* orthorhombic scandium titanium nitride Sc3TiN4 (space group Cmmm, no. 65): r2SCAN+rVV10 D_calc 4.62 g/cm³, energy relative to the most stable decomposition products 3 meV/atom, atomization energy per atom 6.79 eV atom⁻¹, DOS at EF 0.17 per eV per atom
* tetragonal RbAg7Mg16Al8Te32 (space group I-42m, no. 121): HSEsol calculated energy gap including spin-orbit interaction 2.35 eV, D_calc 4.48 g/cm³, energy relative to the most stable decomposition products 25 meV/atom